Computed values

compound  space group  system  theory  remark  result
4H-SiC  -  tantalum substitutional on silicon (TaSi), in its lowest form at each charge  HSE06  a charge isn't stable at this strain; not checked against measurements  transition level above the valence band top at -2% biaxial strain in the (001) plane (0/-1) 3.111 eV; transition level above the valence band top at -1% strain under uniaxial stress along [100] in the most favourable orientation (0/-1) 3.071 eV
monoclinic HfO$_2$  P2$_1$/c, no. 14  tin–vacancy complex (SnHf–VO), in its lowest form at each charge  HSE06  the supercell may bias an open shell's anisotropy; it may have changed its form; not checked against measurements  transition level above the valence band top at -2% biaxial strain in the (001) plane (0/-1) 5.023 eV